DFT results

interstitial H in a stack of monoclinic HfO2(010) sandwiched between TiN(001) electrodes, at a distance of 4.2 Å from the surface atomic plane of the electrode at interface 1, within monoclinic HfO2, areal concentration 9.4×10¹³ cm⁻² / HSE06 (remark: one site in one model; includes another atom's leaving its site; includes a wider rearrangement of the stack; only one void was searched; not checked against measurements) / formation energy at the electrode's Fermi level (against H2 molecules): -1.99 eV
N on O's site in a stack of monoclinic ZrO2(010) between TiN(001) electrodes with 5.5 more O per nm², 4.6 Å from the electrode's outer plane at interface 1, in the monoclinic ZrO2, at a site bonded to 3 Zr, 9.2×10¹³ per cm² / r²SCAN (remark: one site in one model; not checked against measurements) / formation energy at the electrode's Fermi level (against N2 molecules and O2 molecules): 4.01 eV